First-principles data

Within r2SCAN molecular dynamics, the recoil ejection of SiI from the surface of H/Si(100)-(2×1) (1 H per dimer atom, then H → I at 0.8 nm⁻²) (33.0 eV center-of-mass recoil of SiI along the outward normal, with its Si atom 2.29 Å below the highest atom and 3 Si-Si bonds to the substrate, cell area 1.18 nm², T = 0 K, one trajectory) is found to have a force pulling the SiI back (at 60.8 fs) of 1.51 eV/Å, a force pulling the SiI back (at 70.02 fs) of 1.27 eV/Å and a force pulling the SiI back (at 79.38 fs) of 0.79 eV/Å.